Zr substituting for one Cu atom at a depth of 2.5 Å in Cu(110)
functional: rev-vdW-DF2
height of the zirconium atom over the uppermost atoms of the pristine surface: -2.33 Å
off-center displacement of Zr: 0.14 Å
Zr–Cu NN distance: 2.57 Å
Zr Bader charge: 1.36 e
largest shift in a host atom's position: 0.23 Å